Calculated properties

bare Si(100), with buckled dimers (p(2×2)), reaction ZrCl4 → ZrCl3* + Cl* (dissociative adsorption), 1.18 nm² cell by rev-vdW-DF2//r2SCAN+rVV10 (remark: not checked against measurements) => adsorption energy E_ads of the reactant (negative = exothermic) -1.57 eV, product energy relative to the isolated reactants -1.56 eV, reaction energy (from the separated reactants to the product, at the best site found) -2.15 eV